Computed values

According to r²SCAN, interstitial Si atom in the vicinity of the SiO₂/Si₃N₄ interface (2.4 Å into the amorphous Si3N4 from interface 1, bonded to 2 N + 1 O + 1 Si at charge +2, bonded to 2 N + 1 Si at charge -2) (remark: one site in one model; the glass itself may hold the carrier; includes a wider rearrangement of the stack; the same calculation in HSE06 missed its lab check) has a thermodynamic transition level ε(+2/+1) relative to the valence band maximum of amorphous Si₃N₄ of 0.19 eV.